Relaxed structures from a DFT study of interstitial O near the interface of HfO2 on Si(001)

They can include metastable forms and reference structures, such as a clean host or a free molecule. Learned potentials proposed many of the starting structures, and made any amorphous part.

A periodic cell (H4Hf39O91Si104, charge -2), relaxed in r2SCAN:
238
Lattice="10.8885 0 0 0 10.8885 0 -0.3885 -0.5417 31.6355" pbc="T T T"
O 6.609 9.643 0.111
O 1.363 4.297 0.224
O 1.456 9.44 0.16
Si 7.713 8.405 0.41
Si 0.196 10.473 0.391
Si 2.433 3.059 0.622
Si 5.562 10.828 0.623
Si 5.869 4.991 0.744
Si 0.062 5.252 0.664
Si 2.495 8.289 0.698
Si 7.535 3.211 0.779
Si 1.229 1.327 1.719
Si 9.418 9.461 1.743
Si 6.764 6.804 1.917
Si 4.027 9.558 1.915
Si 6.715 1.405 2.022
Si 4.05 4.085 1.969
Si 9.404 4.052 1.95
Si 1.238 6.801 1.983
Si 2.605 0.039 3.198
Si 8.154 -0.018 3.202
Si 10.773 2.619 3.205
Si 10.719 8.161 3.25
Si 2.664 5.459 3.284
Si 8.129 5.49 3.316
Si 5.353 8.142 3.255
Si 5.304 2.689 3.37
Si 9.451 1.31 4.631
Si 1.263 4.036 4.554
Si 6.712 4.098 4.629
Si 3.988 6.815 4.649
Si 1.235 9.541 4.564
Si 6.743 9.521 4.562
Si 3.935 1.326 4.661
Si 9.455 6.812 4.686
Si 5.353 -0.041 5.945
Si 10.791 -0.033 5.991
Si 2.59 2.709 5.98
Si 8.068 2.694 5.956
Si -0.067 5.401 5.958
Si 5.34 5.436 5.995
Si 2.589 8.17 5.951
Si 8.057 8.172 5.978
Si 1.245 1.346 7.333
Si 6.695 1.329 7.322
Si 3.966 4.06 7.34
Si 9.437 4.054 7.305
Si 1.264 6.775 7.334
Si 6.702 6.807 7.328
Si 3.979 9.5 7.305
Si 9.415 9.504 7.352
Si 2.621 -0.021 8.65
Si 8.074 5.428 8.642
Si 8.042 -0.032 8.706
Si 5.327 2.682 8.687
Si 10.773 2.699 8.682
Si 2.612 5.413 8.712
Si 5.317 8.136 8.678
Si 10.765 8.121 8.692
Si 3.948 1.313 10.046
Si 9.42 1.341 10.036
Si 6.714 4.078 9.991
Si 1.266 9.503 10
Si 1.233 4.04 10.069
Si 3.99 6.769 10.057
Si 9.404 6.752 10.057
Si 6.656 9.486 10.059
Si 5.275 -0.053 11.421
Si -0.085 -0.027 11.361
Si 2.589 2.658 11.422
Si 8.064 2.735 11.352
Si -0.129 5.398 11.433
Si 5.36 5.387 11.393
Si 2.608 8.146 11.364
Si 7.994 8.082 11.401
Si 6.645 1.411 12.642
Si 9.404 9.485 12.63
Si 3.991 4.018 12.731
Si 1.276 6.785 12.721
Si 1.237 1.294 12.816
Si 9.392 4.036 12.808
Si 6.662 6.717 12.836
Si 3.913 9.453 12.812
Si 8.037 0.036 13.854
Si -0.153 8.132 14.002
Si 5.32 2.663 14.13
Si 2.683 5.427 14.051
Si 2.565 -0.084 14.219
Si -0.102 2.695 14.169
Si 8.025 5.344 14.225
Si 5.244 8.058 14.176
Si 6.713 9.571 15.17
Si 9.302 1.292 15.358
Si 1.353 4.098 15.424
Si 9.506 6.727 15.427
Si 4.022 1.244 15.531
Si 1.14 9.392 15.509
Si 6.614 3.995 15.615
Si 3.923 6.678 15.653
Si 8.117 8.281 16.439
Si 0.371 5.796 16.722
Si 2.003 7.567 16.715
Si 10.311 10.537 16.659
Si 5.601 -0.038 16.789
Si 7.726 2.292 16.803
Si 2.88 2.88 16.755
Si 5.095 5.105 17.105
O 6.916 7.508 17.185
O 9.157 9.417 17.179
O 6.666 1.119 17.308
O 4.007 3.871 17.53
O 2.044 2.156 17.912
H 8.403 2.853 17.993
O 5.093 9.883 18.009
O 10.523 0.337 18.118
H 2.235 7.971 18.117
O -0.009 5.242 18.175
O 5.67 5.678 18.522
Hf 6.003 7.891 18.956
O 7.729 8.827 19.253
Hf 0.976 1.42 19.425
Hf 9.168 10.173 19.491
O 4.016 8.002 19.584
O 1.771 10.394 19.621
O 10.393 2.748 19.679
O 8.605 6.044 19.662
O 4.247 1.223 19.78
Hf 3.763 10.125 19.825
O 7.994 0.948 19.878
O 2.811 5.084 19.89
O 5.92 3.124 20
Hf 10.127 4.774 19.96
O 10.335 8.649 20.096
Hf 3.868 3.459 20.157
Hf 6.872 4.947 20.463
Hf 6.125 1.125 20.741
O 1.99 2.598 20.699
O 8.506 3.783 20.725
O 6.581 7.032 20.655
O 10.581 0.396 20.846
O 5.566 9.966 20.809
Hf 8.504 7.727 21.038
Hf 3.373 6.691 21.056
O 4.882 5.105 21.189
Hf 9.184 1.971 21.344
O 0.567 5.155 21.406
O 8.434 9.777 21.416
O 1.575 7.592 21.532
Hf 0.921 9.547 21.469
O 3.026 9.874 21.724
O 7.297 2.008 22.147
O 9.259 6.109 22.237
O 3.762 3.18 22.296
Hf 1.641 3.727 22.399
O 4.5 7.673 22.386
O 4.992 0.839 22.552
O -0.257 2.787 22.595
O 6.934 4.873 22.564
O 10.276 8.505 22.663
O 2.974 5.515 22.912
Hf 0.226 6.671 22.867
Hf 4.832 9.516 22.869
O 7.659 7.875 23.046
Hf 5.039 4.615 23.227
O 9.128 0.79 23.364
Hf 8.649 9.61 23.419
O 6.774 10.336 23.478
O 0.775 10.426 23.469
O 1.907 2.086 23.631
Hf 3.839 1.727 23.856
Hf 7.858 6.076 23.926
Hf 0.074 1.407 24.143
Hf 7.119 1.356 24.072
O 0.827 4.992 24.073
O 5.67 2.845 24.198
O 1.632 7.709 24.348
O 3.448 -0.348 24.369
O 5.661 5.997 24.538
O 9.886 6.652 24.744
Hf 2.566 5.982 24.902
O 5.046 8.752 24.899
O 3.537 4.144 25.092
O 8.445 4.473 25.208
Hf 1.561 9.593 25.204
O 8.711 9.646 25.517
O 0.192 2.872 25.567
O 8.345 1.765 25.694
Hf 10.409 4.813 25.742
O 6.346 0.419 25.801
O 7.572 7.07 25.795
O 0.803 0.486 25.89
O 4.003 1.545 25.923
Hf 5.617 7.287 26.132
Hf 4.654 10.382 26.125
Hf 9.326 7.837 26.429
O 1.312 5.659 26.523
O 3.59 6.801 26.485
O 0.245 8.798 26.623
Hf 4.008 3.256 26.824
Hf 7.731 3.319 26.844
O 2.908 9.468 26.848
O 5.849 4.201 26.911
Hf 7.832 -0.115 27.149
O 6.079 9.108 27.198
Hf 0.299 1.861 27.407
O 9.702 3.506 27.371
O 9.793 6.081 27.471
O 2.19 2.822 27.678
O 9.709 0.485 27.824
O 7.122 1.749 28.007
Hf 2.186 6.603 28.055
O 8.808 8.891 28.101
O 4.4 0.264 28.156
O 5.913 6.742 28.2
O 1.285 0.229 28.644
O 3.471 5.1 28.589
Hf -0.246 9.725 28.634
O 7.745 4.417 28.822
Hf 2.909 9.891 28.785
O 4.801 2.944 28.879
Hf 5.77 4.881 28.924
O 1.487 8.387 28.928
Hf 9.849 4.754 29.036
O 6.935 -0.438 29.16
Hf 6.254 8.527 29.225
Hf 5.665 1.163 29.337
O 0.179 3.024 29.28
O 1.004 5.463 29.256
Hf 2.075 3.687 29.468
O 4.308 8.644 29.541
O 7.483 7.406 30.508
O 10.141 10.149 30.537
O 2.689 2.297 30.794
O 5.27 4.934 30.854
O 4.757 0.287 30.974
H 7.376 2.257 30.966
O 9.743 5.188 31.005
H 2.735 7.037 31.187

A periodic cell (H4Hf39O91Si104, charge -1, net moment 1 μB), relaxed in r2SCAN:
238
Lattice="10.8885 0 0 0 10.8885 0 -0.3885 -0.5417 31.6355" pbc="T T T"
O 6.607 9.64 0.111
O 1.362 4.297 0.227
O 1.455 9.442 0.16
Si 7.713 8.404 0.41
Si 0.193 10.474 0.39
Si 2.432 3.06 0.622
Si 5.56 10.826 0.619
Si 5.868 4.991 0.741
Si 0.06 5.252 0.661
Si 2.493 8.289 0.694
Si 7.533 3.213 0.777
Si 1.226 1.328 1.716
Si 9.416 9.463 1.742
Si 9.401 4.054 1.948
Si 6.761 6.805 1.915
Si 4.024 9.558 1.912
Si 6.711 1.406 2.017
Si 4.048 4.087 1.968
Si 1.235 6.803 1.979
Si 2.603 0.041 3.194
Si 8.15 -0.015 3.199
Si 10.77 2.621 3.202
Si 10.717 8.164 3.247
Si 2.661 5.462 3.281
Si 8.127 5.492 3.313
Si 5.35 8.144 3.251
Si 5.302 2.691 3.367
Si 1.26 4.04 4.549
Si 9.447 1.313 4.626
Si 6.71 4.1 4.625
Si 3.984 6.819 4.644
Si 1.232 9.545 4.559
Si 6.739 9.525 4.558
Si 3.931 1.329 4.656
Si 9.452 6.816 4.681
Si 5.349 -0.037 5.94
Si 2.586 8.175 5.947
Si 10.788 -0.028 5.986
Si 2.587 2.713 5.974
Si 8.065 2.698 5.953
Si -0.07 5.405 5.954
Si 5.336 5.441 5.99
Si 8.053 8.176 5.973
Si 6.691 1.334 7.315
Si 1.242 1.351 7.327
Si 3.962 4.065 7.332
Si 9.434 4.059 7.3
Si 1.26 6.78 7.327
Si 6.698 6.812 7.322
Si 3.975 9.506 7.299
Si 9.411 9.51 7.345
Si 2.617 -0.016 8.646
Si 8.069 5.433 8.639
Si 8.038 -0.026 8.701
Si 5.323 2.688 8.681
Si 10.771 2.705 8.678
Si 2.608 5.418 8.707
Si 5.314 8.142 8.673
Si 10.761 8.127 8.687
Si 3.943 1.322 10.037
Si 9.416 1.348 10.028
Si 6.707 4.084 9.986
Si 3.985 6.775 10.047
Si 9.399 6.76 10.05
Si 1.259 9.511 9.993
Si 1.23 4.047 10.062
Si 6.652 9.493 10.052
Si -0.09 -0.018 11.359
Si 5.271 -0.046 11.417
Si 2.587 2.666 11.423
Si 8.061 2.742 11.35
Si -0.132 5.407 11.431
Si 5.352 5.396 11.39
Si 7.99 8.091 11.402
Si 2.601 8.151 11.359
Si 6.641 1.415 12.635
Si 9.405 9.488 12.628
Si 3.988 4.027 12.727
Si 1.274 6.789 12.716
Si 1.233 1.302 12.81
Si 9.389 4.046 12.801
Si 6.659 6.724 12.83
Si 3.908 9.461 12.798
Si 8.039 0.044 13.868
Si -0.151 8.14 14.012
Si 5.327 2.678 14.132
Si 2.678 5.435 14.063
Si 2.56 -0.082 14.217
Si -0.109 2.703 14.169
Si 8.017 5.352 14.229
Si 5.229 8.061 14.177
Si 6.684 9.588 15.153
Si 9.297 1.312 15.366
Si 1.331 4.112 15.419
Si 9.497 6.734 15.42
Si 4.019 1.257 15.501
Si 1.14 9.401 15.516
Si 6.613 4.009 15.62
Si 3.915 6.691 15.66
Si 8.101 8.298 16.47
Si 2.005 7.588 16.738
Si 10.312 10.557 16.666
Si 5.594 -0.022 16.808
Si 7.726 2.312 16.822
Si 2.872 2.891 16.767
Si 0.365 5.816 16.763
Si 5.093 5.12 17.113
O 6.884 7.528 17.172
O 9.148 9.435 17.155
O 6.66 1.133 17.3
O 4.01 3.878 17.501
O 2.037 2.149 17.901
H 8.394 2.868 18.017
O 5.077 9.893 18
O 10.519 0.345 18.123
H 2.248 8 18.134
O -0.01 5.247 18.203
O 5.671 5.691 18.523
Hf 5.998 7.893 18.991
O 7.743 8.819 19.231
Hf 0.975 1.43 19.444
Hf 9.167 10.177 19.506
O 8.594 6.033 19.647
O 4.013 8.005 19.586
O 1.766 10.4 19.623
O 10.392 2.758 19.689
O 4.248 1.224 19.779
O 2.852 5.089 19.848
Hf 3.754 10.127 19.838
O 7.994 0.952 19.874
O 5.924 3.123 19.994
Hf 10.119 4.78 20.005
O 10.342 8.647 20.083
Hf 3.876 3.459 20.185
Hf 6.874 4.94 20.478
Hf 6.125 1.118 20.743
O 1.992 2.609 20.702
O 8.505 3.779 20.746
O 6.59 7.031 20.666
O 5.574 9.955 20.79
O 10.582 0.398 20.85
Hf 8.529 7.717 21.035
Hf 3.372 6.678 21.061
O 4.888 5.097 21.206
Hf 9.182 1.965 21.359
O 0.609 5.149 21.409
O 8.434 9.769 21.409
O 1.582 7.591 21.528
Hf 0.924 9.543 21.474
O 3.026 9.875 21.728
O 7.293 1.998 22.148
O 9.286 6.087 22.196
O 3.76 3.172 22.309
Hf 1.643 3.715 22.431
O 4.505 7.672 22.374
O 4.992 0.823 22.546
O -0.258 2.784 22.605
O 6.941 4.862 22.572
O 10.274 8.489 22.642
O 2.98 5.513 22.915
Hf 0.242 6.664 22.868
Hf 4.84 9.507 22.877
O 7.683 7.857 23.038
Hf 5.045 4.603 23.244
O 9.129 0.781 23.356
Hf 8.657 9.598 23.422
O 6.782 10.32 23.47
O 0.763 10.409 23.473
O 1.906 2.057 23.633
Hf 3.841 1.708 23.86
Hf 7.865 6.065 23.932
Hf 7.124 1.343 24.077
O 0.834 4.981 24.077
Hf 0.069 1.394 24.155
O 5.673 2.828 24.2
O 1.634 7.7 24.344
O 3.453 -0.361 24.369
O 5.674 5.991 24.54
O 9.888 6.641 24.731
Hf 2.573 5.979 24.91
O 5.051 8.742 24.897
O 3.543 4.138 25.09
O 8.452 4.463 25.207
Hf 1.563 9.582 25.211
O 8.72 9.637 25.511
O 0.201 2.865 25.57
O 8.354 1.756 25.689
Hf 10.414 4.803 25.744
O 6.351 0.405 25.795
O 7.579 7.063 25.791
O 0.804 0.475 25.893
O 4.006 1.534 25.923
Hf 5.625 7.28 26.137
Hf 4.657 10.372 26.129
Hf 9.334 7.827 26.43
O 1.317 5.658 26.524
O 3.598 6.797 26.486
O 0.251 8.784 26.623
Hf 4.014 3.246 26.825
Hf 7.736 3.31 26.846
O 5.854 4.195 26.908
O 2.91 9.46 26.85
Hf 7.838 -0.125 27.15
O 6.084 9.1 27.197
Hf 0.304 1.854 27.414
O 9.707 3.497 27.37
O 9.797 6.071 27.465
O 2.196 2.816 27.678
O 9.712 0.477 27.824
O 7.123 1.738 27.999
Hf 2.192 6.6 28.059
O 8.812 8.884 28.096
O 4.405 0.255 28.155
O 5.922 6.735 28.2
O 1.287 0.224 28.646
O 3.477 5.096 28.587
Hf -0.244 9.719 28.638
O 7.749 4.407 28.82
Hf 2.913 9.886 28.79
O 4.806 2.937 28.876
Hf 5.775 4.875 28.923
O 1.489 8.384 28.932
Hf 9.854 4.746 29.036
O 6.939 -0.445 29.159
Hf 6.256 8.52 29.226
Hf 5.67 1.155 29.334
O 0.184 3.02 29.28
O 1.008 5.459 29.255
Hf 2.082 3.684 29.466
O 4.309 8.633 29.538
O 7.486 7.404 30.51
O 10.136 10.148 30.537
O 2.693 2.299 30.797
O 5.27 4.933 30.851
O 4.753 0.28 30.968
H 7.378 2.259 30.965
O 9.742 5.186 31.002
H 2.733 7.038 31.183

A periodic cell (H4Hf39O91Si104, charge -2), relaxed in r2SCAN:
238
Lattice="10.8885 0 0 0 10.8885 0 -0.3885 -0.5417 31.6355" pbc="T T T"
O 6.488 9.562 0.125
O 1.383 9.387 0.212
O 1.181 4.139 0.292
Si 7.667 8.407 0.427
Si 0.179 10.486 0.405
Si 5.361 10.702 0.52
Si 2.37 3.03 0.568
Si 10.838 5.172 0.623
Si 7.47 3.209 0.734
Si 5.879 5.048 0.713
Si 2.419 8.228 0.723
Si 1.215 1.306 1.734
Si 9.354 9.493 1.724
Si 6.554 1.372 1.861
Si 3.99 4.123 1.874
Si 1.126 6.741 1.946
Si 9.303 4.035 1.965
Si 6.741 6.81 1.961
Si 3.931 9.495 1.956
Si 8.03 0.002 3.124
Si 2.546 0.017 3.221
Si 10.72 2.61 3.183
Si 2.594 5.442 3.243
Si 10.648 8.154 3.214
Si 5.225 2.696 3.275
Si 8.074 5.478 3.347
Si 5.301 8.121 3.276
Si 1.208 4.026 4.535
Si 6.684 9.532 4.546
Si 3.89 1.34 4.63
Si 9.354 1.307 4.575
Si 6.631 4.07 4.598
Si 3.909 6.793 4.631
Si 1.161 9.516 4.553
Si 9.409 6.816 4.683
Si 5.299 -0.028 5.926
Si 10.698 -0.042 5.949
Si 8.001 2.689 5.931
Si 10.778 5.401 5.945
Si 2.526 8.159 5.939
Si 2.533 2.702 5.961
Si 5.265 5.414 5.97
Si 7.998 8.175 5.96
Si 1.17 1.332 7.296
Si 6.642 1.329 7.311
Si 3.903 4.051 7.332
Si 9.376 4.053 7.277
Si 1.212 6.769 7.33
Si 6.636 6.798 7.295
Si 3.919 9.503 7.278
Si 9.352 9.501 7.341
Si 2.554 -0.027 8.624
Si 8.014 5.427 8.617
Si 7.986 -0.033 8.695
Si 5.272 2.68 8.675
Si 10.713 2.696 8.655
Si 2.559 5.41 8.707
Si 5.259 8.134 8.651
Si 10.711 8.12 8.678
Si 3.885 1.311 10.022
Si 9.364 1.343 10.022
Si 1.177 4.033 10.049
Si 6.66 4.079 9.978
Si 9.349 6.747 10.036
Si 3.94 6.771 10.044
Si 1.214 9.498 9.991
Si 6.598 9.482 10.038
Si -0.133 -0.02 11.345
Si 8.01 2.737 11.344
Si 5.219 -0.05 11.396
Si 2.535 2.658 11.406
Si 5.306 5.388 11.382
Si 10.71 5.393 11.414
Si 2.56 8.144 11.361
Si 7.943 8.082 11.377
Si 6.583 1.411 12.632
Si 9.354 9.487 12.603
Si 3.936 4.016 12.723
Si 1.232 6.768 12.713
Si 1.187 1.301 12.808
Si 9.351 4.034 12.797
Si 6.618 6.718 12.814
Si 3.865 9.47 12.798
Si 7.993 0.042 13.829
Si 10.692 8.135 13.968
Si 5.26 2.665 14.132
Si 2.63 5.404 14.066
Si 5.208 8.074 14.143
Si 2.52 -0.064 14.215
Si -0.148 2.694 14.174
Si 7.987 5.349 14.201
Si 6.681 9.577 15.148
Si 9.251 1.283 15.352
Si 9.469 6.736 15.395
Si 1.297 4.08 15.472
Si 1.091 9.398 15.477
Si 3.955 1.264 15.566
Si 6.587 3.994 15.589
Si 3.896 6.702 15.613
Si 8.095 8.291 16.414
Si 10.268 10.526 16.649
Si 0.326 5.83 16.711
Si 1.972 7.583 16.673
Si 5.565 -0.038 16.76
Si 7.682 2.289 16.799
Si 2.863 2.928 16.843
Si 5.101 5.159 17.048
O 6.912 7.513 17.172
O 9.127 9.407 17.197
O 6.619 1.116 17.308
O 3.985 3.981 17.511
H 8.357 2.856 17.989
O 5.056 9.855 17.969
O 10.518 0.322 18.108
H 2.189 7.987 18.079
O 2.231 2.321 18.204
O -0.04 5.353 18.197
O 5.659 5.71 18.476
Hf 5.962 7.864 18.924
O 7.664 8.837 19.278
Hf 0.941 1.359 19.436
Hf 9.12 10.162 19.523
O 3.955 7.935 19.568
O 1.775 10.322 19.591
O 8.521 6.065 19.737
O 4.273 1.142 19.817
O 10.537 2.826 19.751
Hf 3.783 10.04 19.754
O 8.006 0.956 19.87
O 5.906 3.066 19.989
Hf 10.087 4.838 19.97
Hf 3.847 3.265 20.157
O 10.225 8.633 20.25
O 2.439 4.664 20.382
Hf 6.819 4.925 20.456
O 8.493 3.765 20.686
O 6.457 7.031 20.651
O 10.512 0.382 20.788
Hf 6.161 1.075 20.76
O 5.576 9.904 20.775
O 2.04 2.017 21.012
O 4.785 5.077 21.035
Hf 3.334 6.646 21.113
Hf 8.297 7.777 21.112
Hf 9.198 1.986 21.39
O 0.348 5.3 21.507
Hf 0.859 9.555 21.464
O 8.352 9.821 21.5
O 1.57 7.649 21.567
O 3.096 10.019 21.693
O 7.298 2.001 22.17
O 3.84 3.049 22.181
Hf 1.641 3.878 22.291
O 9.169 6.339 22.345
O 4.399 7.675 22.369
O 6.869 4.943 22.502
O 5.05 0.787 22.578
O -0.256 2.864 22.553
Hf 3.042 1.02 22.671
O 2.969 5.521 22.893
Hf 4.974 9.455 22.949
Hf 0.172 6.781 22.983
O 10.412 8.773 22.962
O 1.129 -0.046 23.118
O 7.505 7.993 23.096
Hf 4.955 4.6 23.207
O 9.178 0.825 23.382
Hf 8.614 9.689 23.547
O 1.969 2.351 23.696
O 6.727 10.41 23.821
Hf 7.82 6.084 23.973
Hf 0.126 1.526 24.12
Hf 6.945 1.482 24.116
O 0.828 5.043 24.054
O 3.465 10.387 24.245
O 5.726 3.092 24.304
O 1.676 7.739 24.367
O 5.714 6.011 24.532
O 9.909 6.671 24.803
O 3.614 4.266 24.944
O 5.06 8.727 24.899
Hf 2.57 5.975 24.991
O 8.458 4.437 25.155
Hf 1.668 9.542 25.31
O 0.367 2.871 25.642
O 8.779 9.643 25.606
O 0.62 0.311 25.698
O 5.634 1.152 25.756
O 8.158 1.58 25.767
Hf 10.437 4.797 25.777
O 7.632 7.093 25.794
Hf 4.348 2.802 26.044
O 3.054 1.197 26.134
Hf 5.673 7.298 26.138
Hf 4.601 10.404 26.085
O 3.658 6.798 26.506
Hf 9.385 7.828 26.511
O 1.36 5.675 26.57
O 0.35 8.723 26.73
Hf 7.741 3.3 26.902
O 2.977 9.433 26.881
O 5.755 3.955 27.024
O 6.206 9.262 27.092
Hf 1.27 1.755 27.161
Hf 8.064 -0.064 27.295
O 9.659 3.569 27.288
O 2.847 3.133 27.52
O 9.884 6.081 27.507
O 9.864 0.463 27.843
O 4.504 0.317 28.136
O 7.137 1.694 28.073
Hf 2.313 6.695 28.142
O 6.166 6.722 28.092
O 8.882 8.898 28.182
O 1.526 0.212 28.562
Hf -0.089 9.791 28.647
O 0.662 3.032 28.806
O 7.777 4.356 28.77
Hf 10.115 4.635 28.938
Hf 5.813 4.861 28.943
O 3.675 5.441 28.892
Hf 3.176 9.894 28.995
O 1.673 8.46 29.061
Hf 6.476 8.493 29.125
O 7.024 -0.448 29.3
Hf 2.522 3.761 29.334
O 1.17 5.447 29.274
O 4.495 8.461 29.309
Hf 5.718 1.175 29.398
O 4.921 3 29.437
O 7.579 7.458 30.54
O 10.248 10.248 30.529
O 4.392 -0.074 30.764
O 2.639 2.299 30.756
H 7.433 2.296 30.942
O 9.728 5.017 30.886
O 5.497 5.194 30.9
H 2.717 7.027 31.217

A periodic cell (H4Hf39O91Si104, charge -2), relaxed in r2SCAN:
238
Lattice="10.8885 0 0 0 10.8885 0 -0.3885 -0.5417 31.6355" pbc="T T T"
O 1.333 4.276 0.197
O 1.416 9.409 0.194
O 6.647 9.691 0.196
Si 7.72 8.439 0.415
Si 0.198 10.485 0.417
Si 2.435 3.061 0.572
Si 0.015 5.208 0.62
Si 5.549 10.853 0.581
Si 5.907 4.945 0.716
Si 2.485 8.277 0.7
Si 7.558 3.183 0.806
Si 1.24 1.34 1.714
Si 9.412 9.476 1.756
Si 4.043 4.09 1.935
Si 1.201 6.777 1.941
Si 6.753 6.803 1.874
Si 4.015 9.573 1.888
Si 6.679 1.406 2.025
Si 9.4 4.043 1.977
Si 2.601 0.045 3.189
Si 8.123 -0.017 3.198
Si 10.775 2.615 3.211
Si 5.341 8.145 3.219
Si 10.713 8.156 3.234
Si 2.64 5.453 3.252
Si 8.109 5.501 3.301
Si 5.279 2.704 3.361
Si 1.254 4.041 4.55
Si 1.221 9.545 4.545
Si 9.427 1.313 4.618
Si 6.69 4.112 4.615
Si 3.963 6.824 4.612
Si 6.72 9.518 4.551
Si 3.918 1.337 4.656
Si 9.435 6.822 4.673
Si 5.333 -0.036 5.932
Si 8.046 2.705 5.939
Si 10.801 5.409 5.944
Si 2.573 8.177 5.93
Si 10.767 -0.031 5.972
Si 2.572 2.715 5.979
Si 5.311 5.451 5.972
Si 8.035 8.178 5.969
Si 6.672 1.341 7.304
Si 1.214 1.351 7.321
Si 3.945 4.076 7.328
Si 9.411 4.066 7.29
Si 1.242 6.789 7.316
Si 6.672 6.817 7.314
Si 3.953 9.511 7.289
Si 9.392 9.515 7.339
Si 2.591 -0.015 8.636
Si 8.044 5.437 8.627
Si 8.018 -0.017 8.69
Si 5.304 2.696 8.671
Si 10.744 2.711 8.668
Si 2.587 5.431 8.698
Si 5.288 8.149 8.664
Si 10.742 8.133 8.677
Si 3.913 1.333 10.022
Si 9.385 1.361 10.025
Si 1.205 4.058 10.049
Si 6.683 4.092 9.984
Si 3.958 6.789 10.048
Si 9.377 6.765 10.036
Si 1.238 9.513 9.995
Si 6.626 9.504 10.038
Si -0.115 -0.005 11.343
Si 5.242 -0.029 11.392
Si 2.559 2.681 11.404
Si 8.031 2.755 11.35
Si 5.322 5.402 11.383
Si 10.733 5.414 11.415
Si 7.962 8.093 11.373
Si 2.575 8.157 11.37
Si 6.592 1.436 12.63
Si 9.367 9.501 12.594
Si 3.948 4.042 12.728
Si 1.246 6.782 12.727
Si 1.2 1.327 12.797
Si 9.367 4.063 12.798
Si 6.632 6.732 12.814
Si 3.888 9.489 12.791
Si 7.989 0.047 13.809
Si 10.69 8.149 13.969
Si 5.276 2.699 14.131
Si 2.642 5.42 14.087
Si 5.217 8.084 14.141
Si 2.54 -0.035 14.192
Si -0.134 2.724 14.166
Si 7.995 5.366 14.213
Si 6.678 9.595 15.144
Si 9.233 1.32 15.304
Si 9.459 6.766 15.416
Si 1.114 9.421 15.441
Si 3.956 1.307 15.543
Si 1.296 4.099 15.494
Si 6.586 4.023 15.613
Si 3.911 6.725 15.631
Si 8.082 8.328 16.437
Si 10.303 10.59 16.56
Si 5.529 -0.019 16.731
Si 0.324 5.859 16.723
Si 1.973 7.612 16.66
Si 7.67 2.289 16.792
Si 2.872 2.948 16.857
Si 5.105 5.194 17.094
O 9.161 9.465 17.176
O 6.616 1.103 17.299
O 6.923 7.627 17.288
O 3.982 4.012 17.51
O 4.956 9.877 17.907
O 10.535 0.42 18.01
H 8.369 2.827 17.982
H 2.164 8.034 18.063
O 2.258 2.28 18.198
O -0.037 5.402 18.22
O 5.677 5.748 18.514
Hf 5.926 7.987 19.029
O 7.684 8.957 19.348
Hf 9.187 10.217 19.307
Hf 0.958 1.393 19.458
O 1.625 10.279 19.491
O 3.864 7.869 19.555
O 10.529 2.832 19.747
Hf 3.631 9.988 19.679
O 8.04 0.89 19.826
O 8.527 6.126 19.803
O 4.301 1.048 19.869
O 5.94 3.01 19.992
Hf 10.064 4.848 19.974
Hf 3.918 3.153 20.27
O 10.073 8.72 20.291
Hf 6.787 4.937 20.443
O 2.439 4.53 20.479
O 5.464 9.697 20.559
Hf 6.207 0.854 20.74
O 8.466 3.764 20.657
O 6.474 7.111 20.714
O 10.442 0.364 20.752
O 2.066 1.957 21.035
O 4.771 5.034 21.056
Hf 3.306 6.599 21.159
Hf 8.333 7.846 21.16
Hf 9.158 1.984 21.369
O 0.304 5.278 21.527
Hf 0.825 9.558 21.455
O 1.492 7.629 21.573
O 2.921 10.044 21.579
O 7.623 9.878 21.821
O 7.26 1.901 22.128
O 4.038 2.832 22.261
Hf 1.599 3.805 22.291
O 4.383 7.674 22.317
O 9.104 6.366 22.383
O 10.601 2.819 22.53
O 6.858 4.985 22.46
O 5.193 0.423 22.591
Hf 3.131 0.823 22.75
Hf 5.651 9.122 22.776
O 2.992 5.406 22.936
O 10.187 8.748 22.855
Hf 0.127 6.754 23.015
O 1.073 -0.202 23.166
O 7.384 7.978 23.213
O 9.175 0.764 23.346
Hf 5.005 4.488 23.271
O 1.969 2.244 23.638
Hf 8.593 9.749 23.705
O 0.797 4.996 24.036
Hf 7.783 6.025 24
Hf 0.145 1.468 24.09
Hf 6.778 1.479 24.085
O 6.154 3.296 24.319
O 3.293 -0.371 24.404
O 1.611 7.689 24.351
O 6.66 10.331 24.371
O 5.654 6.007 24.488
O 9.875 6.664 24.814
O 4.949 8.606 24.755
Hf 2.572 5.876 24.977
O 3.616 4.125 25.099
O 8.494 4.423 25.088
Hf 1.641 9.532 25.255
O 5.225 1.374 25.577
O 0.252 2.806 25.585
O 0.489 0.23 25.678
O 8.006 1.509 25.718
O 8.837 9.607 25.686
Hf 10.408 4.741 25.779
O 7.577 7.026 25.844
Hf 4.742 10.349 25.891
Hf 5.593 7.259 26.106
O 2.722 1.257 26.476
O 1.27 5.665 26.502
O 3.591 6.724 26.525
Hf 9.368 7.763 26.544
Hf 4.021 2.8 26.574
Hf 7.614 3.316 26.728
O 0.358 8.634 26.778
O 3.065 9.368 26.761
O 5.758 4.17 26.864
O 6.163 9.173 27.025
Hf 8.114 -0.044 27.308
Hf 0.904 1.704 27.267
O 9.553 3.493 27.25
O 9.764 6.004 27.486
O 2.268 3.312 27.599
O 9.933 0.456 27.853
O 4.594 0.231 27.989
O 7.189 1.74 28.014
Hf 2.135 6.619 28.096
O 5.968 6.755 28.141
O 8.896 8.884 28.209
O 1.471 0.164 28.685
O 4.709 2.879 28.724
O 7.649 4.37 28.73
Hf -0.091 9.692 28.701
Hf 3.13 9.867 28.693
Hf 5.657 4.855 28.806
Hf 9.798 4.582 28.967
O 3.451 5.39 28.953
O 1.676 8.415 29.014
O 7.038 -0.42 29.147
O 0.272 2.98 29.095
Hf 6.426 8.523 29.104
O 0.885 5.493 29.239
Hf 5.702 1.181 29.27
Hf 2.096 3.817 29.47
O 4.521 8.71 29.526
O 7.525 7.471 30.513
O 10.187 10.187 30.555
O 2.702 2.336 30.752
O 5.392 4.757 30.797
O 4.774 0.29 30.901
H 7.415 2.234 30.998
O 9.651 5.023 30.96
H 2.744 7.045 31.19
